Sn16Sr5Ba3 (Pm)
functional: PBEsol
mean separation ⟨d⟩ between barium and its 9 closest neighbors: 3.504 Å
mean separation ⟨d⟩ between strontium and its 9 closest neighbors: 3.492 Å